Computed values

Crystal & Space group & Case & Functional & Calculated band gap [eV] \\
\hline
NaLi2Rh3Se6 & R-3 & lattice parameters set to NaLi2Rh3S6 values & GGA-PBEsol & 0.48 \\
Zr4Pd5In & P4/mmm & -1% uniaxial strain along [110] & r2SCAN+D3(BJ) & 0.00 \\